We ran DD-PBE0 on HSE06 geometries on the Nb<sub>Zr</sub>–Cl<sub>O</sub> center in monoclinic zirconia (charge -1, spin 1/2, on the O site with 3 Zr at a mean 2.09 Å, about C1 symmetry, nucleus: Zr with 7 O at 2.11 to 2.31 Å, 3.02 Å from the atom with the most spin) (remark: hardly checked against measurements for such a metal; the isotropic part lacks core polarization) and found that its b(⁹¹Zr) (axial hf coupling, A∥ = a + 2b) is 1.89 MHz.